Computed values

- As2 Br2 Sb1 V1 [P-6m2, No. 187]: PBE+D3(BJ) E$_{form}$ -0.19 eV atom⁻¹
- Ge2ZrNbO6 [P4/mmm]: DFT-PBEsol E$_{form}$ -1.97 eV atom⁻¹
- NbWSe2Te2 [P3m1]: DFT (LDA) E$_{form}$ -0.48 eV atom⁻¹
- rhombohedral ReLi$_{2}$Cl$_{6}$ [R-3]: rSCAN (remark: not the ground state; doubtful: it includes the strain energy of another functional's geometry) E$_{form}$ -1.37 eV atom⁻¹